DFT results

Task: estimate the DFT (r2SCAN) result for an O atom (bonded to 1 In and 2 Ga; 2.25 Å from the defect) at interstitial H (charge -1; as H on metal; nearest metals Ga at 1.6 Å, Ga at 2.0 Å, Ga at 2.8 Å, Zn at 3.3 Å and In at 3.4 Å) in underdense amorphous InGaZnO4 of density 4.75 g/cm³ (remark: not checked against measurements; a learned potential made the glass; usually not the lowest form at this charge; without the cell's charged background, about 0.2 eV higher per unit of positive charge; with the core hole its sign may differ).
Answer: O 1s BE shift (initial state only) vs. mean O BE of the defect-free film -0.13 eV and initial-state O 1s core-level binding energy shift relative to the same atom in the defect-free structure -0.21 eV